First-principles data

- stannite-type Cu2MnGeTe4: r2SCAN+rVV10 electric field gradient (EFG) V_zz at tellurium nuclei 45.4 ×10²¹ V/m², η_Q(Te) 0.04
- CrNi2Pd in P4/mmm: DFT (r2SCAN) electric field gradient (EFG) V_zz at chromium nuclei 0.80 ×10²¹ V/m², η_Q(Cr) 0.00, magnitude of the Cr quadrupole coupling constant 2.92 MHz, Cr NQR frequency ν_NQR (highest line) 1.46 MHz, electric field gradient (EFG) V_zz at nickel nuclei 2.01 ×10²¹ V/m², η_Q(Ni) 0.74
- Ca2Zn12Al5 in #166: DFT (r2SCAN) electric field gradient (EFG) V_zz at calcium nuclei 0.25 ×10²¹ V/m², η_Q(Ca) 0.00, magnitude of the Ca quadrupole coupling constant 0.242 MHz, Ca NQR frequency ν_NQR (highest line) 0.052 MHz
- ZnAuF6 in #148: DFT (r2SCAN) electric field gradient (EFG) V_zz at zinc nuclei -6.92 ×10²¹ V/m², η_Q(Zn) 0.20, magnitude of the Zn quadrupole coupling constant 20.4 MHz, Zn NQR frequency ν_NQR (highest line) 6.08 MHz, electric field gradient (EFG) V_zz at fluorine nuclei 25.1 ×10²¹ V/m², η_Q(F) 0.16
- Sr3ZnIn in Cmcm: DFT (r2SCAN) electric field gradient (EFG) V_zz at zinc nuclei -0.33 ×10²¹ V/m², η_Q(Zn) 0.08, magnitude of the Zn quadrupole coupling constant 0.987 MHz, Zn NQR frequency ν_NQR (highest line) 0.296 MHz, electric field gradient (EFG) V_zz at indium nuclei 2.54 ×10²¹ V/m², η_Q(In) 0.26
- BiSc2TeO8 in Cmmm: DFT (r2SCAN) electric field gradient (EFG) V_zz at bismuth nuclei -41.4 ×10²¹ V/m², η_Q(Bi) 0.92, magnitude of the Bi quadrupole coupling constant 422 MHz, Bi NQR frequency ν_NQR (highest line) 65.3 MHz, electric field gradient (EFG) V_zz at scandium nuclei -2.76 ×10²¹ V/m², η_Q(Sc) 0.49
- GeVF5 in C2/c: r2SCAN+U electric field gradient (EFG) V_zz at germanium nuclei -14.4 ×10²¹ V/m², η_Q(Ge) 0.14, magnitude of the Ge quadrupole coupling constant 68.3 MHz, Ge NQR frequency ν_NQR (highest line) 11.4 MHz, electric field gradient (EFG) V_zz at vanadium nuclei -6.73 ×10²¹ V/m², η_Q(V) 0.90
- PaPd6In in #123: DFT (r2SCAN) electric field gradient (EFG) V_zz at indium nuclei 0.52 ×10²¹ V/m², η_Q(In) 0.00, magnitude of the In quadrupole coupling constant 9.68 MHz, In NQR frequency ν_NQR (highest line) 1.61 MHz
- CaSe4Br6 in #2: r2SCAN+rVV10 electric field gradient (EFG) V_zz at calcium nuclei -2.68 ×10²¹ V/m², η_Q(Ca) 0.49, magnitude of the Ca quadrupole coupling constant 2.64 MHz, Ca NQR frequency ν_NQR (highest line) 0.552 MHz
- Mg2Te3O8 in #15: DFT (r2SCAN) electric field gradient (EFG) V_zz at magnesium nuclei -0.64 ×10²¹ V/m², η_Q(Mg) 0.17, magnitude of the Mg quadrupole coupling constant 3.09 MHz, Mg NQR frequency ν_NQR (highest line) 0.922 MHz
- InTiVF6 in C2/c: r2SCAN+U electric field gradient (EFG) V_zz at indium nuclei -2.23 ×10²¹ V/m², η_Q(In) 0.44, magnitude of the In quadrupole coupling constant 41.6 MHz, In NQR frequency ν_NQR (highest line) 6.83 MHz, electric field gradient (EFG) V_zz at titanium nuclei 8.05 ×10²¹ V/m², η_Q(Ti) 0.28
- Tl3YPu2Se6 in #12: r2SCAN+rVV10 electric field gradient (EFG) V_zz at yttrium nuclei 0.99 ×10²¹ V/m², η_Q(Y) 0.48
- Ta2AlC in #160: DFT (r2SCAN) electric field gradient (EFG) V_zz at aluminum nuclei -4.00 ×10²¹ V/m², η_Q(Al) 0.00, magnitude of the Al quadrupole coupling constant 14.2 MHz, Al NQR frequency ν_NQR (highest line) 4.26 MHz, electric field gradient (EFG) V_zz at carbon nuclei 0.25 ×10²¹ V/m², η_Q(C) 0.00
- Ta3Fe8Al in #156: DFT (r2SCAN) electric field gradient (EFG) V_zz at aluminum nuclei -0.04 ×10²¹ V/m², η_Q(Al) 0.00, magnitude of the Al quadrupole coupling constant 0.159 MHz, Al NQR frequency ν_NQR (highest line) 0.048 MHz
- Fr3Ru2O8 in R-3m: DFT (r2SCAN) electric field gradient (EFG) V_zz at ruthenium nuclei 6.38 ×10²¹ V/m², η_Q(Ru) 0.00, magnitude of the Ru quadrupole coupling constant 70.9 MHz, Ru NQR frequency ν_NQR (highest line) 21.3 MHz
- SrYGa in #62: DFT (r2SCAN) electric field gradient (EFG) V_zz at gallium nuclei -1.42 ×10²¹ V/m², η_Q(Ga) 0.74, magnitude of the Ga quadrupole coupling constant 5.85 MHz, Ga NQR frequency ν_NQR (highest line) 3.18 MHz
- Mn2FeRuN4 in #1: DFT (r2SCAN) electric field gradient (EFG) V_zz at iron nuclei -4.16 ×10²¹ V/m², η_Q(Fe) 0.50, electric field gradient (EFG) V_zz at ruthenium nuclei -4.04 ×10²¹ V/m², η_Q(Ru) 0.56, magnitude of the Ru quadrupole coupling constant 44.9 MHz, Ru NQR frequency ν_NQR (highest line) 12.8 MHz
- CoRh5Ga6 in Immm: DFT (r2SCAN) electric field gradient (EFG) V_zz at cobalt nuclei -0.95 ×10²¹ V/m², η_Q(Co) 0.60, magnitude of the Co quadrupole coupling constant 9.66 MHz, Co NQR frequency ν_NQR (highest line) 1.99 MHz
- LiSrTa2O6(OH) in #40: DFT (r2SCAN) electric field gradient (EFG) V_zz at lithium nuclei 0.169 ×10²¹ V/m², η_Q(Li) 0.40, magnitude of the Li quadrupole coupling constant 0.163 MHz, Li NQR frequency ν_NQR (highest line) 0.084 MHz, electric field gradient (EFG) V_zz at strontium nuclei -1.88 ×10²¹ V/m², η_Q(Sr) 0.40
- CaMnCoAs2 in #8: DFT (r2SCAN) electric field gradient (EFG) V_zz at calcium nuclei 1.90 ×10²¹ V/m², η_Q(Ca) 0.68, magnitude of the Ca quadrupole coupling constant 1.87 MHz, Ca NQR frequency ν_NQR (highest line) 0.382 MHz, electric field gradient (EFG) V_zz at manganese nuclei -1.47 ×10²¹ V/m², η_Q(Mn) 0.91
- NbNiAl in #107: DFT (r2SCAN) electric field gradient (EFG) V_zz at niobium nuclei 1.76 ×10²¹ V/m², η_Q(Nb) 0.00, magnitude of the Nb quadrupole coupling constant 13.6 MHz, Nb NQR frequency ν_NQR (highest line) 2.27 MHz, electric field gradient (EFG) V_zz at nickel nuclei -1.70 ×10²¹ V/m², η_Q(Ni) 0.00
- Fe2TiO5 in #15: r2SCAN+U electric field gradient (EFG) V_zz at iron nuclei -1.78 ×10²¹ V/m², η_Q(Fe) 0.30, electric field gradient (EFG) V_zz at titanium nuclei 2.72 ×10²¹ V/m², η_Q(Ti) 0.49, magnitude of the Ti quadrupole coupling constant 16.2 MHz, Ti NQR frequency ν_NQR (highest line) 3.39 MHz
- Cu2AuGe in #62: DFT (r2SCAN) electric field gradient (EFG) V_zz at germanium nuclei -5.84 ×10²¹ V/m², η_Q(Ge) 0.71, magnitude of the Ge quadrupole coupling constant 27.7 MHz, Ge NQR frequency ν_NQR (highest line) 4.42 MHz
- SrCa2GeO in P4/mmm: DFT (r2SCAN) electric field gradient (EFG) V_zz at oxygen nuclei -1.74 ×10²¹ V/m², η_Q(O) 0.00, magnitude of the O quadrupole coupling constant 1.08 MHz, O NQR frequency ν_NQR (highest line) 0.323 MHz